{"compound": "monoclinic ZrO₂ (P21/c) alloyed with Ti at 6.25% of the metal sites", "system": "+2% biaxial strain relative to the polar phase's (001) plane, lowest-energy orientation for this phase, one Zr₃₀Ti₂O₆₄ SQS cell", "method": "LDA", "remark": "not checked against measurements", "mean static dielectric constant at fixed strain": 20.3, "static out-of-plane κ at fixed strain, long and twofold axes in the film plane": 23.5, "ε∞ (mean)": 5.39, "minimum principal value of the static relative permittivity tensor at fixed strain": 16.8, "intermediate principal value of the clamped static dielectric tensor": 20.6, "maximum principal value of the clamped static dielectric tensor (constant strain)": 23.5}